Computed values

[hybrid DFT (HSE06)] ZrSiO4 (I41/amd), vacancy of O next to interstitial H (remark: the atom fills the vacancy): net spin magnetic moment ms at defect charge +1 = 0 μ_B
[DFT (r2SCAN)] Nd₁₀Au₃As₈O₁₀ (I4/m), (213) facet, outermost layer As, subsurface Au and, on the other side, outermost layer As, subsurface 5 O: mean specific surface energy = 0.85 J/m², mean direction-averaged surface stress (tensile positive) = 1.5 N/m
[r²SCAN with HSE06 band edges] SrLaInO4 (Pca21), N on O's site, site 4a at 0.03 0.95 0.69 (remark: further charges may be stable): emission FWHM at 300 K for electron capture in charge state 0 = 0.60 eV
[r²SCAN+rVV10 with HSE06 band edges] CaAl2Te4 (P4/nbm), Ca on Al's site, site 2d at 0.75 0.25 0.5 (remark: further charges may be stable): unpaired electron count at charge 0 = 1, unpaired electron count at charge -1 = 0.00